First-principles data

| Crystal | Space group | Functional | Remark | Formation enthalpy [eV/atom] |
|---|---|---|---|---|
| KLi2BP2 | I4/mmm | DFT (r2SCAN) | - | -0.6 |
| Ba2PbSrO4 | P4/mmm | DFT-PBEsol | - | -2.2 |
| Ba3La4O9 | R3 | AM05 | doubtful: it includes the strain energy of another functional's geometry | -3.2 |
| RbMgBi | P4/nmm, #129 | mBEEF | - | -0.5 |
| LaAuO | P4/nmm | DFT (LDA) | - | -2.4 |
| Ta2TiMoP4 | Pmm2, #25 | SCAN | doubtful: it includes the strain energy of another functional's geometry | -0.9 |
| In5N2P2Sb | R3m, #160 | N12 | - | 0.2 |
| Rb2TeF4Br2 | I4/mmm, #139 | MS2 | doubtful: it includes the strain energy of another functional's geometry | -2.0 |